formula, space group, method, result
monoclinic TlAgO(SeO4), C2/c, HSE06 hybrid DFT, calculated E_g^dir 2.04 eV; calculated E_g^SOC 1.91 eV; calculated minimum vertical band gap in the presence of SOC 1.99 eV
triclinic NaCuPd2F8, P-1, HSE06 hybrid DFT, calculated E_g^dir 1.02 eV
trigonal Li2CeAs2, P-3m1, HSE06 hybrid DFT, calculated E_g^dir 1.60 eV; calculated E_g^SOC 1.12 eV
monoclinic RaBiO3, C2/m, HSE06 hybrid DFT, calculated E_g^dir 1.71 eV; calculated E_g^SOC 0.37 eV; calculated minimum vertical band gap in the presence of SOC 1.64 eV
monoclinic Ba2GeO4, P2_1/c, HSE06 hybrid DFT, calculated E_g^dir 5.90 eV; calculated E_g^SOC 5.83 eV
orthorhombic BaCrF5, P2_12_12_1, HSE06 hybrid DFT, calculated E_g^dir 5.84 eV
tetragonal K4SiSe4, P4_2/nmc, HSE06 hybrid DFT, calculated E_g^dir 3.25 eV; calculated E_g^SOC 3.22 eV
rhombohedral Cs6PoO6, R-3, HSE06 hybrid DFT, calculated E_g^dir 2.68 eV; calculated E_g^SOC 2.70 eV; calculated minimum vertical band gap in the presence of SOC 2.70 eV
orthorhombic Y2CrO5, Pnma, HSE06 hybrid DFT, calculated E_g^dir 2.94 eV
triclinic C20H12ClNO4S, P-1, r2SCAN+rVV10, calculated E_g^dir 2.51 eV
rhombohedral Cu4Hf7S16, R3m, HSE06 hybrid DFT, calculated E_g^dir 1.21 eV; calculated E_g^SOC 1.19 eV; calculated minimum vertical band gap in the presence of SOC 1.19 eV
monoclinic CrN6H18I7, C2/m, HSE06 hybrid DFT, calculated E_g^dir 2.36 eV; calculated E_g^SOC 2.18 eV